r2SCAN gives hafnium silver germanide (HfAgGe2) [P4/nmm, tetragonal] a lattice parameter along the a axis of 3.842 Å, a c of 9.613 Å, a mass per unit volume of 10.10 g/cm³, a ⟨dNN⟩ of 2.748 Å and an average distance between Hf and its 12 nearest neighbours of 2.988 Å.

r2SCAN gives Al on the Ru site in barium lanthanum ruthenium oxide (Ba2LaRuO6) [R-3, rhombohedral] (on 1 of 4 sublattice sites) (remark: not the ground state) a lattice parameter along the a axis of 6.058 Å, a c of 14.68 Å, a mean distance between the dopant and its 6 nearest neighbours of 1.954 Å and a lattice volume change on a per-atom basis of -0.882 %.

HSE06 gives In on the Co site (site 2 of 2) in Co2B2O5 [P-1, triclinic] (on 1 of 8 sublattice sites) a lattice parameter along the a axis of 3.218 Å, a b-axis lattice constant of 6.192 Å, a c of 9.351 Å, a mean distance between the dopant and its 6 nearest neighbours of 2.148 Å and a lattice volume change on a per-atom basis of 2.673 %.

r2SCAN predicts that Zr substituting for Sc in Sc2PBi [R-3m] (1 in 14) has a lattice parameter along the a axis of 3.927 Å, a c of 20.23 Å, a mean distance between the dopant and its 3 nearest neighbours of 2.659 Å and a lattice volume change on a per-atom basis of -0.225 %.

r2SCAN gives Pt on the Ir site in calcium iridium germanide (CaIr2Ge2) [I4/mmm, tetragonal] (on 1 of 10 sublattice sites) a lattice parameter along the a axis of 4.151 Å, a c of 10.42 Å, a mean distance between the dopant and its 4 nearest neighbours of 2.502 Å and a lattice volume change on a per-atom basis of 0.180 %.

r2SCAN gives Al on the Ge site in ZnGeSn2O6 [R3, rhombohedral] (on 1 of 4 sublattice sites) a lattice parameter along the a axis of 5.369 Å, a c of 14.39 Å, a mean distance between the dopant and its 6 nearest neighbours of 1.969 Å and a lattice volume change on a per-atom basis of 0.184 %.

r2SCAN predicts that the Sr-Ca-Zn compound SrCa5Zn6 [C2/m, monoclinic] has a lattice parameter along the a axis of 5.258 Å, a b-axis lattice constant of 15.77 Å and a c of 7.275 Å.

r2SCAN+D3(BJ) predicts that Nb on the Mo site (site 1 of 2) in tantalum tungsten molybdenum selenide (TaWMo2Se8) [Cm, monoclinic] (on 1 of 4 sublattice sites) has a lattice parameter along the a axis of 26.38 Å, a b-axis lattice constant of 3.361 Å, a c of 5.826 Å, a mean distance between the dopant and its 6 nearest neighbours of 2.572 Å and a lattice volume change on a per-atom basis of 0.821 %.

r2SCAN+D3(BJ) predicts that 1T-NbSe2 has a lattice parameter along the a axis of 3.483 Å and a c of 6.244 Å. Measurements on it find a = 3.53, c = 6.29 Å (CdI2 type, listed with 1050 C).

r2SCAN predicts that Se substituting for Ru in Ca2Ru2O7 [I41/amd] (1 in 8) has a lattice parameter along the a axis of 7.167 Å, a c of 10.15 Å, a mean distance between the dopant and its 6 nearest neighbours of 1.838 Å and a lattice volume change on a per-atom basis of -0.677 %.

r2SCAN predicts that InAl3P3As [Pmm2, orthorhombic] has a lattice parameter along the a axis of 3.978 Å, a b-axis lattice constant of 3.979 Å and a c of 11.28 Å.

PBEsol gives the Co-Cu compound Co2Cu5 [C2/m, monoclinic] a lattice parameter along the a axis of 8.235 Å, a b-axis lattice constant of 2.481 Å, a c of 7.611 Å, a mass per unit volume of 9.357 g/cm³, a ⟨dNN⟩ of 2.454 Å and an angle between the a and c axes of the conventional cell of 96.13 °.